Relaxed structures from a DFT study of interstitial H near the interface of orthorhombic HfO2(100) on amorphous SiO2

They can include metastable forms and reference structures, such as a clean host or a free molecule. Learned potentials proposed many of the starting structures, and made any amorphous part.

A periodic cell (HHf50O174Si37, net moment 1 μB), relaxed in HSE06:
262
Lattice="11.2608 0 0 0.0512 11.2991 0 0 0 25.829" pbc="T T T"
O 9.659 7.977 0.014
O 11.183 10.221 0.037
O 6.73 1.082 0.143
O 2.887 6.014 0.154
O 4.951 7.648 0.221
O 9.289 1.912 0.288
O 0.356 6.771 0.319
O 7.252 8.848 0.263
O 4.883 4.151 0.415
O 2.465 10.922 0.38
Hf 2.415 1.837 0.936
Hf 9.095 4.12 0.946
Hf 1.105 4.966 0.954
Hf 3.563 9.297 1.087
Hf 11.267 8.575 1.191
Hf 5.894 2.797 1.347
Hf 4.634 5.876 1.282
Hf 6.823 10.69 1.254
Hf 10.438 0.609 1.427
Hf 8.208 7.383 1.402
O 8.771 10.709 1.749
O 4.237 1.607 1.78
O 10.884 3.703 1.841
O 6.569 6.191 1.875
O 1.87 8.432 1.894
O 0.96 1.092 2.442
O 7.687 3.325 2.41
O 2.03 3.391 2.426
O 5.337 10.056 2.402
O 3.221 5.569 2.645
O 8.876 5.593 2.567
O 4.169 7.882 2.649
O 9.902 7.908 2.556
O 6.478 1.018 2.712
O 11.01 10.193 2.67
O 0.737 6.127 2.936
O 5.307 4.007 3.019
O 7.498 8.637 2.99
O 3.038 10.682 3.016
O 9.787 1.626 3.1
Hf 4.613 0.512 3.594
Hf 0.28 2.835 3.597
Hf 7.06 5.091 3.631
Hf 2.429 7.299 3.605
Hf 9.258 9.659 3.712
Hf 7.938 1.807 4.005
Hf 3.434 4.054 3.992
Hf 10.282 6.288 4.011
Hf 5.654 8.564 3.962
Hf 1.28 10.833 3.971
O 3.508 1.968 4.453
O 10.324 4.227 4.506
O 5.834 6.502 4.479
O 1.269 8.753 4.5
O 8.083 11.055 4.526
O 0.537 1.284 5.008
O 7.297 3.553 5.031
O 5.069 10.322 5.022
O 2.768 5.806 5.101
O 9.551 8.076 5.05
O 1.692 3.541 5.201
O 8.45 5.809 5.187
O 3.956 8.054 5.249
O 10.695 10.339 5.244
O 6.171 1.294 5.291
O 9.156 2.02 5.73
O 4.673 4.251 5.697
O 0.202 6.512 5.708
O 6.938 8.79 5.687
O 2.486 11.045 5.706
Hf 9.113 4.066 6.248
Hf 4.591 6.309 6.224
Hf 2.305 1.795 6.253
Hf 0.087 8.599 6.253
Hf 6.847 10.863 6.27
Hf 10.341 0.635 6.604
Hf 5.827 2.857 6.635
Hf 1.394 5.117 6.646
Hf 8.087 7.391 6.599
Hf 3.656 9.648 6.606
O 10.936 3.954 7.145
O 6.417 6.176 7.148
O 1.945 8.533 7.118
O 4.117 1.724 7.172
O 8.66 10.799 7.16
O 0.861 1.127 7.571
O 7.607 3.403 7.649
O 9.865 7.942 7.625
O 3.193 5.652 7.678
O 5.418 10.21 7.659
O 8.837 5.633 7.772
O 11.018 10.173 7.792
O 6.512 1.159 7.927
O 2.004 3.388 7.914
O 4.313 7.926 7.869
O 0.794 6.281 8.298
O 7.502 8.542 8.33
O 9.771 1.754 8.392
O 5.249 3.898 8.425
O 3.098 10.769 8.367
H 5.09 6.459 8.824
Hf 4.748 0.673 8.937
Hf 0.201 2.885 8.92
Hf 7.094 5.033 8.867
Hf 2.493 7.418 8.854
Hf 9.208 9.714 8.857
Hf 1.242 10.798 9.126
Hf 10.212 6.424 9.168
Hf 7.921 1.954 9.348
Hf 5.69 8.776 9.292
Hf 3.431 4.002 9.361
O 5.641 6.488 9.616
O 1.225 8.745 9.639
O 10.492 4.43 9.874
O 3.533 1.942 9.985
O 8.285 11.223 9.966
O 0.654 1.234 10.073
O 2.7 5.826 10.222
O 9.571 8.16 10.215
O 8.38 5.971 10.305
O 10.694 10.353 10.319
O 5.123 10.466 10.254
O 7.092 3.712 10.51
O 3.919 8.158 10.508
O 6.167 1.431 10.596
O 1.647 3.505 10.625
O 6.975 8.943 10.923
O 0.031 6.616 10.993
O 9.115 2.201 11.106
O 4.559 4.307 11.088
O 2.24 10.812 11.098
Hf 8.975 4.223 11.37
Hf 0.147 8.67 11.424
Hf 2.155 1.555 11.502
Hf 4.338 6.369 11.492
Hf 9.925 0.401 11.632
Hf 6.714 10.945 11.662
Hf 1.141 5.223 11.804
Hf 8.215 7.536 11.794
O 6.306 6.414 12.045
Hf 5.855 3.042 12.113
O 1.843 8.237 12.275
Hf 3.341 9.51 12.303
O 10.771 3.958 12.485
O 0.256 1.466 12.569
O 8.432 11.067 12.588
O 2.916 5.772 12.817
O 3.459 0.945 12.932
O 8.705 5.785 12.881
O 9.866 8.164 12.853
O 10.946 10.294 12.897
O 6.069 1.254 13.11
O 5.188 10.339 13.075
O 7.423 3.77 13.218
O 4.564 7.702 13.182
O 1.849 3.233 13.256
Si 0.232 2.846 13.385
Si 6.075 7.223 13.505
O 7.268 8.256 13.486
O 4.475 3.398 13.589
O 0.717 5.826 13.732
Si 4.781 0.495 13.766
Si 10.293 9.267 13.985
Si 7.79 5.134 14.072
O 2.725 9.839 14.179
Si 2.184 6.088 14.302
Si 3.101 3.481 14.38
O 6.449 5.987 14.519
O 10.938 2.651 14.838
O 0.303 8.727 14.802
O 9.166 9.609 15.094
O 2.788 4.853 15.161
O 2.483 7.398 15.167
Si 1.874 8.902 15.16
O 4.746 0.67 15.388
O 8.681 5.015 15.41
O 2.809 2.312 15.466
O 0.365 0.296 15.961
Si 10.992 1.755 16.177
Si 4.067 1.817 16.343
O 9.481 7.367 16.409
O 4.99 3.159 16.499
O 9.447 1.544 16.596
Si 9.177 8.952 16.589
Si 9.368 5.783 16.666
O 1.797 9.505 16.681
O 10.757 5.027 17.015
Si 0.57 10.456 17.125
O 7.436 3.09 17.246
O 0.513 2.638 17.281
O 7.752 9.157 17.386
O 10.416 9.67 17.368
Si 5.982 3.601 17.692
Si 8.622 2.184 17.82
O 3.664 1.381 17.856
O 8.568 5.58 18.038
Si 11.013 3.822 18.079
O 6.038 5.176 18.091
O 0.911 11.283 18.478
O 7.973 0.99 18.676
O 9.655 3.12 18.654
Si 7.284 5.816 18.946
Si 7.044 8.917 18.853
O 5.522 2.783 19.003
O 7.267 7.383 19.249
O 5.434 9.07 19.152
Si 4.237 1.862 19.311
O 0.631 4.329 19.308
O 1.247 6.896 19.66
Si 8.402 0.096 19.943
O 7.773 9.939 19.87
Si 0.317 10.935 19.938
O 10.032 11.278 19.992
O 4.726 0.571 20.121
O 0.514 9.356 20.065
Si 1.139 5.43 20.339
O 3.271 2.666 20.351
O 7.425 5.065 20.362
O 3.057 8.72 20.375
Si 1.525 8.225 20.543
Si 4.662 8.793 20.573
O 2.613 5.097 20.872
O 0.968 0.455 21.12
O 5.056 4.361 21.19
O 7.973 0.877 21.263
O 5.174 7.449 21.319
Si 3.543 3.908 21.391
O 0.18 5.513 21.645
Si 4.68 0.198 21.697
Si 6.563 4.625 21.651
O 5.033 9.924 21.676
O 1.064 7.93 22.07
O 7.212 3.27 22.217
O 3.25 0.469 22.333
Si 7.23 1.679 22.408
Si 1.678 0.671 22.535
O 5.741 1.073 22.542
O 6.494 5.781 22.786
Si 0.455 6.614 22.807
Si 5.461 7.03 22.858
O 3.336 3.677 22.986
O 1.368 2.138 23.142
O 4.091 6.696 23.629
O 1.248 10.882 23.646
O 10.36 6.76 23.664
O 6.174 8.222 23.721
O 8.093 1.431 23.758
O 1.62 6.22 23.836
Si 2.499 2.851 24.104
Si 2.829 6.957 24.64
O 3.312 1.745 24.931
O 2.665 8.48 25.15
Si 5.88 8.679 25.223
Si 1.163 11.064 25.23
Si 7.92 1.931 25.254
Si 10.159 6.435 25.252
O 1.878 3.575 25.475
O 10.651 4.791 25.507
O 7.429 3.425 25.616
O 5.213 10.102 25.618
O 0.599 1.228 25.752
O 8.615 5.891 25.802

A periodic cell (HHf100O348Si74, charge +1), relaxed in HSE06:
523
Lattice="11.312 11.2991 0 -11.2096 11.2991 0 0 0 25.829" pbc="T T T"
O -1.612 7.975 0.013
O -0.089 10.224 0.04
O -1.565 19.273 0.011
O -0.047 21.525 0.04
O -4.491 12.376 0.149
O 6.766 12.384 0.149
O 2.875 6.013 0.156
O -6.323 7.647 0.216
O 4.941 7.649 0.222
O 2.923 17.312 0.164
O 0.342 6.765 0.324
O -4.021 8.843 0.263
O 7.24 8.849 0.27
O -1.932 13.206 0.289
O 9.325 13.213 0.299
O 0.387 18.063 0.326
O -8.815 10.918 0.38
O 2.454 10.921 0.388
O -6.338 15.445 0.424
O 4.918 15.448 0.431
Hf 1.091 4.957 0.945
Hf -8.807 13.132 0.939
Hf 2.459 13.138 0.937
Hf -2.129 15.413 0.944
Hf 1.14 16.256 0.944
Hf -2.18 4.119 0.951
Hf -7.714 9.29 1.073
Hf 3.55 9.293 1.081
Hf -0.006 8.573 1.187
Hf 0.044 19.873 1.187
Hf 4.622 5.875 1.279
Hf -4.45 10.682 1.253
Hf 6.808 10.692 1.255
Hf 4.672 17.18 1.285
Hf -3.062 7.381 1.401
Hf -0.782 11.908 1.427
Hf 10.476 11.91 1.43
Hf -5.325 14.089 1.35
Hf 5.936 14.096 1.356
Hf -3.014 18.68 1.4
O -0.39 3.705 1.848
O -2.499 10.706 1.752
O 8.756 10.71 1.756
O -6.985 12.903 1.784
O 4.278 12.904 1.787
O -0.34 14.999 1.843
O -4.705 6.191 1.88
O 1.857 8.43 1.898
O -4.655 17.487 1.881
O 1.905 19.732 1.896
O 0.944 1.093 2.448
O 2.018 3.391 2.433
O -5.942 10.056 2.396
O 5.323 10.06 2.405
O 1 12.393 2.447
O -3.534 14.622 2.417
O 7.727 14.627 2.423
O 2.071 14.695 2.428
O -2.401 5.595 2.576
O -7.106 7.883 2.638
O -1.368 7.905 2.555
O 4.156 7.884 2.649
O -2.348 16.89 2.571
O -1.321 19.207 2.554
O 3.222 5.567 2.655
O -0.259 10.191 2.672
O -4.743 12.313 2.72
O 6.52 12.32 2.722
O 3.274 16.871 2.663
O -0.214 21.491 2.671
O 0.73 6.122 2.945
O 0.777 17.424 2.945
O -3.775 8.641 2.986
O 7.483 8.635 2.995
O -8.241 10.683 3.02
O 3.026 10.684 3.027
O -5.91 15.291 3.033
O 5.352 15.293 3.039
O -1.488 1.625 3.112
O -1.435 12.922 3.107
Hf 0.264 2.838 3.604
Hf -4.224 5.099 3.639
Hf 2.414 7.295 3.599
Hf -6.615 11.806 3.589
Hf 4.649 11.816 3.595
Hf 0.324 14.134 3.595
Hf -4.167 16.388 3.63
Hf 2.47 18.599 3.603
Hf -2.015 9.658 3.703
Hf 9.241 9.663 3.704
Hf 3.423 4.046 3.994
Hf -0.987 6.277 4.012
Hf -5.624 8.558 3.953
Hf 5.637 8.566 3.957
Hf -9.998 10.835 3.971
Hf 1.268 10.835 3.972
Hf -3.283 13.101 4.008
Hf 7.977 13.114 4.012
Hf 3.478 15.359 4.007
Hf -0.94 17.587 4.005
O -0.949 4.224 4.521
O -5.451 6.504 4.48
O 5.818 6.501 4.483
O 1.264 8.752 4.508
O -3.181 11.056 4.528
O 8.071 11.06 4.531
O -7.715 13.26 4.462
O 3.541 13.265 4.462
O -0.899 15.525 4.508
O 1.301 20.049 4.504
O 0.518 1.286 5.016
O -1.714 8.075 5.048
O -6.205 10.318 5.012
O 5.053 10.325 5.024
O 0.576 12.582 5.014
O -3.923 14.851 5.047
O -1.679 19.379 5.049
O 2.755 5.801 5.108
O 7.334 14.862 5.053
O 2.795 17.108 5.112
O 1.681 3.537 5.215
O -2.815 5.808 5.2
O -7.329 8.055 5.236
O -0.577 10.337 5.247
O 1.726 14.839 5.204
O -2.775 17.109 5.191
O -0.533 21.64 5.245
O 3.941 8.055 5.253
O -5.041 12.59 5.31
O 6.214 12.603 5.306
O 0.19 6.51 5.723
O -4.329 8.793 5.675
O 6.921 8.797 5.687
O -8.8 11.047 5.713
O 2.466 11.042 5.722
O -2.066 13.319 5.744
O -6.544 15.542 5.707
O 4.709 15.556 5.718
O 0.22 17.81 5.725
O 9.186 13.326 5.753
Hf 4.566 6.305 6.214
Hf 0.082 8.596 6.248
Hf -2.109 15.364 6.24
Hf -2.181 4.075 6.278
Hf -4.427 10.844 6.263
Hf 6.833 10.864 6.26
Hf -8.91 13.088 6.259
Hf 2.347 13.099 6.256
Hf 4.61 17.626 6.259
Hf 0.125 19.899 6.25
Hf -3.169 7.398 6.58
Hf -7.619 9.641 6.596
Hf 3.64 9.645 6.603
Hf -0.879 11.924 6.595
Hf 10.379 11.931 6.595
Hf -5.379 14.155 6.644
Hf 5.895 14.18 6.644
Hf 1.416 16.415 6.639
Hf -3.13 18.702 6.579
Hf 1.375 5.111 6.651
O -4.858 6.209 7.104
O 1.934 8.517 7.131
O -4.816 17.487 7.139
O 1.966 19.826 7.127
O -0.352 3.969 7.167
O -2.613 10.793 7.167
O 8.64 10.798 7.165
O -7.094 13.039 7.183
O 4.165 13.044 7.176
O -0.298 15.244 7.151
O 0.834 1.139 7.581
O -1.388 7.931 7.628
O -5.864 10.207 7.635
O 0.887 12.434 7.58
O -1.36 19.236 7.628
O 3.178 5.648 7.689
O 5.398 10.221 7.655
O -3.578 14.712 7.693
O 7.665 14.734 7.701
O 3.199 16.946 7.68
O -2.508 5.668 7.817
O -6.993 7.948 7.832
O -0.25 10.17 7.796
O -2.424 16.946 7.781
O -0.212 21.475 7.796
O 1.994 3.385 7.92
O 4.3 7.926 7.883
O 6.551 12.469 7.943
O 2.044 14.68 7.905
O -4.709 12.455 7.952
O 0.781 6.244 8.34
O -3.75 8.531 8.323
O 7.486 8.538 8.332
O 0.821 17.54 8.333
O -1.513 1.747 8.413
O -8.189 10.78 8.362
O 3.081 10.78 8.371
O -1.46 13.028 8.418
O -5.952 15.236 8.422
O 5.293 15.238 8.415
H 5.05 6.533 8.829
Hf -4.167 16.39 8.836
Hf 0.189 2.873 8.926
Hf -4.336 5.201 8.886
Hf 2.474 7.41 8.86
Hf -2.054 9.692 8.853
Hf 9.191 9.707 8.854
Hf -6.483 11.931 8.936
Hf 4.767 11.989 8.925
Hf 0.241 14.172 8.918
Hf 2.555 18.708 8.854
Hf -10.039 10.782 9.129
Hf 1.225 10.793 9.134
Hf -1.087 6.396 9.168
Hf -1.024 17.703 9.159
Hf 3.425 4.006 9.348
Hf -5.573 8.67 9.27
Hf 5.679 8.807 9.289
Hf -3.294 13.172 9.337
Hf 7.959 13.225 9.325
Hf 3.465 15.339 9.326
O 5.626 6.511 9.607
O 1.212 8.738 9.646
O 1.254 20.028 9.639
O -5.581 6.579 9.67
O -0.968 4.336 9.822
O -0.948 15.629 9.796
O 8.235 11.222 9.941
O -3.012 11.2 9.951
O -7.679 13.252 9.982
O 3.569 13.27 9.981
O 0.636 1.22 10.089
O 0.695 12.527 10.085
O 2.725 5.823 10.247
O -1.686 8.138 10.216
O -6.113 10.43 10.228
O 5.133 10.499 10.249
O 2.771 17.123 10.236
O -1.65 19.437 10.21
O -0.585 10.344 10.335
O -2.857 17.25 10.333
O -0.545 21.641 10.328
O -2.872 5.955 10.369
O -3.922 14.973 10.374
O 7.335 15.01 10.382
O -7.388 8.171 10.5
O 3.926 8.172 10.518
O 1.611 3.529 10.611
O -5.044 12.738 10.607
O 6.222 12.777 10.595
O 1.644 14.841 10.592
O -4.287 8.916 10.943
O 6.968 8.949 10.928
O 0.01 6.545 11.004
O 4.69 15.602 11.028
O 0.04 17.835 10.995
O -2.146 2.203 11.126
O -9.005 10.811 11.097
O 2.241 10.816 11.101
O -2.091 13.492 11.138
O -6.576 15.609 11.057
Hf 0.132 8.64 11.425
Hf 4.497 17.687 11.414
Hf 0.176 19.935 11.414
Hf -2.254 4.261 11.471
Hf 4.361 6.386 11.494
Hf -9.044 12.843 11.496
Hf 2.212 12.855 11.493
Hf -2.195 15.55 11.458
Hf 10.009 11.713 11.649
Hf -4.557 10.914 11.654
Hf 6.721 10.962 11.657
Hf -1.264 11.699 11.663
Hf 1.203 5.24 11.849
Hf -3.054 7.534 11.817
Hf 1.288 16.56 11.829
Hf -3.005 18.846 11.797
O -4.897 6.337 12.133
O 6.323 6.416 12.059
Hf -5.333 14.326 12.091
Hf 5.942 14.354 12.075
O 1.842 8.209 12.258
Hf -7.923 9.463 12.28
Hf 3.33 9.511 12.316
O 1.869 19.495 12.261
O -0.45 3.965 12.499
O -0.398 15.281 12.485
O 0.287 1.471 12.592
O -2.826 11.041 12.569
O 8.446 11.066 12.569
O 0.331 12.777 12.585
O 2.973 5.778 12.845
O 3.067 17.083 12.805
O -1.39 8.159 12.858
O -0.297 10.281 12.911
O 3.506 12.244 12.928
O -7.744 12.298 12.935
O -2.478 17.091 12.919
O -1.346 19.456 12.853
O -0.247 21.577 12.897
O -2.499 5.786 12.954
O -6.099 10.35 13.049
O -6.653 7.718 13.13
O 5.188 10.348 13.062
O -5.134 12.555 13.111
O 6.124 12.566 13.089
O 4.578 7.718 13.183
O 1.945 14.56 13.226
O -3.763 15.091 13.174
O 7.507 15.091 13.191
O 1.885 3.264 13.254
Si 0.276 2.853 13.405
Si 0.329 14.167 13.386
Si -5.174 7.202 13.544
Si 6.081 7.23 13.52
O -3.986 8.242 13.519
O 7.277 8.257 13.501
O 4.57 14.682 13.542
O -6.687 14.708 13.567
O 0.861 17.123 13.749
O 0.773 5.824 13.771
Si -6.433 11.8 13.758
Si 4.837 11.805 13.754
Si -0.954 9.253 13.998
Si -0.894 20.549 13.991
Si -3.459 5.138 14.115
O -8.544 9.834 14.144
Si -3.418 16.439 14.093
O 2.711 9.83 14.182
Si 2.24 6.09 14.339
Si 2.338 17.396 14.294
Si 3.152 3.484 14.375
Si 3.207 14.784 14.355
O -4.762 17.283 14.527
O -4.798 5.984 14.586
O 0.314 8.695 14.808
O -0.215 13.979 14.841
O 0.377 19.987 14.794
O -0.286 2.658 14.853
O -2.085 9.592 15.099
O 9.193 9.594 15.1
O 2.941 16.158 15.146
Si 1.947 20.194 15.149
O 2.863 4.852 15.175
O 2.521 7.406 15.2
Si 1.878 8.897 15.183
O 2.608 18.711 15.16
O -2.576 4.978 15.45
O -6.458 11.956 15.383
O 4.81 11.971 15.376
O 2.888 13.618 15.433
O -2.54 16.289 15.43
O -8.367 13.616 15.453
O -10.836 11.586 15.966
O 0.423 11.594 15.955
Si -0.255 1.747 16.188
Si -0.186 13.064 16.172
Si -7.123 13.106 16.347
Si 4.129 13.116 16.336
O -1.782 7.349 16.415
O -1.729 18.644 16.406
O -6.188 14.439 16.503
O 5.056 14.454 16.492
Si -2.086 8.935 16.597
O 9.507 12.841 16.588
O -1.739 12.87 16.567
Si -2.013 20.233 16.596
Si -1.882 5.766 16.696
O 1.791 9.512 16.695
Si -1.836 17.062 16.683
O 1.873 20.802 16.664
O -0.489 5.012 17.036
O -0.444 16.306 17.013
Si 0.557 10.463 17.132
Si 0.643 21.742 17.126
O 7.495 14.378 17.248
O 0.526 2.62 17.297
O 0.599 13.933 17.282
O -3.751 14.373 17.27
O -3.511 9.14 17.39
O 7.776 9.148 17.395
O -0.851 9.665 17.369
O -0.764 20.941 17.367
Si -5.207 14.881 17.71
Si 6.042 14.89 17.696
O 3.708 12.681 17.843
Si -2.555 13.468 17.82
Si 8.678 13.469 17.819
O -7.542 12.676 17.855
Si -0.238 3.802 18.098
O -2.675 5.567 18.07
Si -0.172 15.109 18.085
O -5.152 16.455 18.108
O 6.103 16.462 18.101
O -2.622 16.859 18.06
O -10.32 11.257 18.482
O 0.87 11.303 18.481
O -1.599 3.099 18.66
O -3.176 12.247 18.655
O 8.022 12.273 18.667
O -1.521 14.395 18.662
Si -4.22 8.904 18.858
Si 7.061 8.906 18.86
Si -3.969 5.804 18.964
O -5.675 14.056 19.013
O 5.572 14.065 18.998
Si -3.909 17.101 18.965
O 5.449 9.053 19.149
O -5.831 9.055 19.154
O 0.639 4.3 19.329
O -3.993 7.372 19.258
O 7.288 7.372 19.254
Si -6.971 13.148 19.316
Si 4.28 13.154 19.305
O 0.705 15.624 19.309
O 1.254 6.87 19.657
O 1.301 18.192 19.667
O -3.495 9.927 19.875
O 7.781 9.934 19.879
Si 0.319 10.917 19.95
Si 8.463 11.39 19.94
Si 0.376 22.226 19.938
O 0.544 9.34 20.031
O 10.042 11.276 19.958
Si -2.801 11.375 19.955
O -1.228 11.231 20.073
O -6.498 11.849 20.123
O 4.755 11.855 20.111
O 0.56 20.649 20.09
O 3.317 13.962 20.346
Si 1.201 16.726 20.345
O -3.83 5.058 20.381
Si 1.141 5.412 20.351
O -8.205 8.718 20.382
O 3.071 8.691 20.369
O -7.931 13.959 20.356
O -3.771 16.359 20.386
Si 1.536 8.204 20.533
Si -6.6 8.781 20.577
Si 4.674 8.776 20.569
Si 1.577 19.518 20.556
O 2.611 5.086 20.895
O 2.674 16.397 20.882
O 1.049 11.729 21.119
O -10.248 11.759 21.12
O -3.267 12.189 21.242
O 5.114 15.636 21.189
O -6.149 15.659 21.186
O -6.096 7.433 21.322
O 5.188 7.436 21.321
O 8.054 12.18 21.261
Si 3.552 3.899 21.398
Si 3.598 15.198 21.391
O 0.173 5.505 21.649
O 0.233 16.8 21.646
O -6.223 9.91 21.68
O 5.038 9.912 21.667
Si -6.537 11.481 21.701
Si 4.734 11.484 21.689
Si -4.646 15.92 21.666
Si 6.615 15.912 21.664
O 1.059 7.924 22.06
O 1.123 19.214 22.084
O -4.007 14.564 22.24
O 7.272 14.561 22.232
O -7.968 11.744 22.339
O 3.317 11.758 22.351
Si -3.994 12.971 22.409
Si 7.293 12.968 22.405
Si -9.537 11.966 22.536
Si 1.743 11.956 22.54
O -5.482 12.365 22.545
O 5.806 12.358 22.52
O -4.781 5.767 22.8
Si 0.446 6.613 22.804
O -4.723 17.071 22.806
Si 0.5 17.899 22.811
Si -5.811 7.018 22.862
Si 5.459 7.025 22.864
O 3.356 3.664 22.995
O 3.391 14.966 22.987
O 1.375 2.136 23.143
O 1.425 13.424 23.142
O 4.083 6.7 23.63
O -10.033 10.883 23.647
O 4.129 17.988 23.633
O -0.908 6.76 23.664
O -5.096 8.212 23.72
O 6.17 8.22 23.725
O 1.25 10.873 23.652
O -0.859 18.05 23.663
O 1.61 6.221 23.838
O -3.13 12.711 23.759
O 8.139 12.717 23.767
O 1.657 17.499 23.85
Si 2.504 2.845 24.106
Si 2.55 14.144 24.102
Si 2.819 6.956 24.639
Si 2.867 18.247 24.642
O -7.902 13.038 24.941
O 3.362 13.045 24.94
O 2.698 19.771 25.15
O 2.652 8.478 25.155
Si -5.391 8.675 25.218
Si 5.871 8.68 25.224
Si -10.117 11.066 25.23
Si 1.154 11.064 25.233
Si -1.113 6.431 25.25
Si -3.301 13.22 25.252
Si 7.958 13.228 25.257
Si -1.066 17.729 25.25
O 1.874 3.571 25.475
O -0.622 4.785 25.507
O 1.919 14.871 25.47
O -0.575 16.083 25.505
O -6.059 10.098 25.613
O 5.201 10.101 25.619
O -3.793 14.716 25.618
O 7.467 14.724 25.623
O 0.585 1.231 25.757
O -2.655 5.888 25.806
O 0.643 12.527 25.756
O -2.609 17.186 25.805
